Calculated properties

MgCd3Te4 (space group P-43m, No. 215), Bi substituting for Te (Bi_{Te}), 1 out of 16 by PBEsol → ΔE_sub 2.06 eV